First-principles data

1. HCOOH adsorbed on the Ru(0001) surface with 1.3 preadsorbed Cp ligands per nm², periodic surface cell of 1.59 square nanometres: rev-vdW-DF2 (remark: this method missed its lab check on clean surfaces; the clean surface's cell may differ in width) change in adsorption energy from the clean surface (positive if weaker) 0.01 eV
2. HCOO adsorbed on Rh(111) precovered with 1.3 hfac per nm², 1.57 nm² cell, hfac: hexafluoroacetylacetonate: r2SCAN+rVV10//rev-vdW-DF2 (remark: the same calculation in rev-vdW-DF2 missed its lab check on clean surfaces; the slab's lower magnetic state isn't used; the clean surface's cell may differ in width) change in adsorption energy from the clean surface (positive if weaker) -0.13 eV